Crystal  Space group  Case  Theory  Remark  ¹⁷⁷Hf isotropic hyperfine parameter a_iso [MHz]  Dipolar ¹⁷⁷Hf hyperfine coupling constant T (A∥ = a_iso + 2T) [MHz]
monoclinic HfO2  P21/c  Zr on Hf's site next to interstitial O, charge -1, spin 1/2, about C1 symmetry, nucleus: Hf with 8 O at 2.05 to 2.32 Å, 2.18 Å from the atom with the most spin  HSE06 hybrid DFT  this charge is never the stable one; the isotropic part lacks core polarization  -21.3  -0.68